Calculated properties

With rev-vdW-DF2, we obtain for the band of the symmetric C-H stretch of CH2 bonded to two C (mixed with the C-H stretch of CH2 bonded to two C; one mode per cell) at the reacting site after the step O-H* + Ir(MeCp)(chd) → O-Ir(chd)* + MeCpH (chd = 1,3-cyclohexadiene) on α-cristobalite SiO2(101) with 4.9 single silanols per nm² (1.6 nm² cell) (remark: not checked against measurements; the product may have lower forms) a surface-normal component of the infrared intensity per cell of 1.4 km/mol.